Calculated properties

Formula & Theory & Perpendicular height of scandium measured from the outermost atoms of the clean surface [Å] & Sc displacement from the ideal lattice site [Å] & Sc–Si nearest-neighbour distance [Å] & Sc–Mo nearest-neighbour distance [Å] & Partial charge on Sc from Bader analysis [e] & Largest shift in a host atom's position [Å] \\
\hline
Sc_Si in MoSi$_2$(112) (tetragonal phase, Si termination, depth 2.5 Å) & rev-vdW-DF2 & -2.42 & 0.14 & 2.61 & 2.70 & 1.26 & 0.35 \\